First-principles data

Within r²SCAN, calibrated, Sr3Zn2Sb4 (C2/m) (element: Sb) is found to have an isomer shift δ(¹²¹Sb) of 0.70 mm/s.